Computed values

Compound, Space group, Case, Method, Remark, Result, lab value
Na2Li2NpO5, Cm, "(010) surface, 9.0 Å film", PBEsol+U, -, magnetic moment per atom 0.1 μB/atom, -
YRhBi2(100) surface, P4/nmm, 6.8 Å thin film, HSE, doubtful, E_vac − E_CBM 3.9 eV, -
trimanganese silicide(100) surface, Pmmn, 6.1 Å thin film, PBEsol+DMFT, -, maximum PM-phase persistent d-shell moment 1.879 μB; maximum short-time (τ = 0) d-shell moment 2.659 μB, -
Hf2TiNbSi8, C222, -, r²SCAN, -, a 4.931 Å; unit cell dimension b 8.451 Å; cell parameter along the c axis 8.708 Å, -
Cu3TeS3F, R3m, "neutral Cu self-interstitial, supercell size: 32 atoms, reference: pure elements", r²SCAN, doubtful: it includes the strain energy of another functional's geometry, E_f 1.1 eV, -
Ca2Mg3Ir, P6_3/mmc, "Zr atom occupying a Ca lattice site, 1/12 substitution", PET-MAD-S 1.6 (machine-learned potential), -, energy of substitution 0.4 eV, -
AgCd2GaSe4(010) surface, Cm, 10.4 Å thin film, HSE03, -, computed E_gap 1.7 eV, "bulk AgCd2GaSe4 (phase not stated): band gap = 1.7 eV (293 K, approximate value)"
CdGaAsS, R3m, -, HSE, -, CBM effective mass 0.09 mₑ, -
YTi3Pd12, P4/mmm, "neutral B interstitial, 32-atom cell, from the pure elements", r²SCAN, -, E_f 0.8 eV, -
LaRu2GeSi(100) surface, I4mm, 4.2 Å thin film, r²SCAN, -, mean nearest-neighbor separation 2.462 Å; film thickness t from the outermost nuclear positions 2.692 Å; shortest nearest-neighbor distance 2.341 Å, -
Ba4N4ClF, C2, -, optPBE-vdW, doubtful: it includes the strain energy of another functional's geometry, enthalpy of mixing ΔH_mix from the C2/c end members Ba2N2F and Ba2N2Cl 20.66 meV atom⁻¹, -
Ba4PdSeI2, P2/m, "neutral Se-on-Pd antisite defect, supercell size: 32 atoms, reference: pure elements", r²SCAN, -, E_f -3.5 eV, -
Sn3Si2CGe4, C2, -, GGA-PBEsol, -, enthalpy of mixing ΔH_mix from the I-4 end members Si5CGe4 and Sn5CGe4 6.300 meV atom⁻¹, -
RuBiSb(010) surface, P2_1/c, 10.2 Å thin film, r²SCAN, -, mean nearest-neighbor separation 2.623 Å; film thickness t from the outermost nuclear positions 8.996 Å; shortest nearest-neighbor distance 2.504 Å, -
cesium hexafluoroaurate(V), R-3m, "(11-20) face, 4.0 Å thin film", HSE, -, E_vac − E_CBM 5.4 eV, -
TiV3C2P2, P3m1, -, HSEsol, -, N(E) within ~0.4 eV of E_F 0.285 states/eV per atom, -